Simulation summary

[r2SCAN+rVV10] orthorhombic BaGe2F6 (space group Immm, #71): effective mass of electrons = 1.31 m0
[DFT (PBEsol)] monoclinic Ba6Bi3IBr2 (space group C2/m, #12): ΔHf = -1.48 eV per atom
[DFT (PBEsol)] Sn2HgO2Cl2 (space group C2/m): bulk modulus B0 = 24 GPa
[DFT (PBEsol)] RbNa2AgO2 (space group Pnnm): ΔHf = -1.00 eV per atom
[DFT (r2SCAN)] orthorhombic Ti4N3 (space group Cmmm, #65), -0.75% uniaxial deformation along [010]: atomic volume = 10.7 Å^3/atom
[hybrid DFT (HSE06)] CdMgZn3STe4 (space group Cm): mass per unit volume = 5.006 g cm⁻³, mean distance to the closest neighbouring atom = 2.574 Å, unit-cell edge length a = 22.50 Å, b-axis lattice constant = 4.350 Å, cell parameter along the c axis = 6.165 Å, lattice parameter β (conventional cell) = 105.7 deg
[DFT (r2SCAN)] rhombohedral Ca2Pt3Sb (space group R-3m, #166): resistivity ρ at 300 K = 13.7 uOhm cm
[HISS] Li3VTe4 (space group P-43m): frequency of the lowest Γ-point optical mode (negative values denote imaginary frequencies) = 30.30 cm⁻¹
[rVV10] trigonal Ge2SSeTe2 (space group P3m1, #156), constrained to the Sn2SSeTe2 lattice: mean distance to the closest neighbouring atom = 2.813 Å, mean bond length between the Ge site and its 6 nearest neighbours = 2.966 Å
[rVV10] trigonal Al4Se3SCl4 (space group P3m1, #156): calculated band-gap energy = 3.16 eV
[r2SCAN+D3(BJ)] BaSrV2O7 (space group C2): atomic volume = 17.1 Å^3/atom
[DFT (r2SCAN)] Al5P2As2Sb (space group R3m): reciprocal of the direction-averaged inverse hole effective mass = 0.295 m0
[DFT (PBEsol)] GaPSSe3 (space group P1): ΔHf = -0.30 eV per atom
[DFT (r2SCAN)] rhombohedral Pb4ZnS4Se (space group R3m, #160): mass per unit volume = 5.748 g cm⁻³, mean distance to the closest neighbouring atom = 2.650 Å, unit-cell edge length a = 4.050 Å, cell parameter along the c axis = 67.20 Å, mean bond length between the Pb site and its 4 nearest neighbours = 2.899 Å
[hybrid DFT (HSE06)] tetragonal Be2Hg2ZnS5 (space group I-4m2, #119), -1.2% uniaxial deformation along [110]: calculated band-gap energy = 2.05 eV
[DFT (r2SCAN)] monoclinic BiScS3 (space group P2_1/m, #11): ΔHf = -1.30 eV per atom